With PBE, we obtain for Rb2Sn2H5Br in P4/mmm (at 3 GPa) a cell parameter a of 4.428 Å, a lattice constant c of 10.11 Å, a crystallographic density Dx of 4.135 g/cc, a ⟨dNN⟩ of 2.406 Å, a minimum first-shell distance around Sn of 2.023 Å and a d_max from Sn to its first coordination shell of 2.214 Å.

Calculations on Cd1 Te2 Zn1 in P-4m2, #115 (-2% biaxial strain in the (001) plane) with PBE (remark: doubtful) yield a total (electronic + ionic) dielectric constant of 12.4.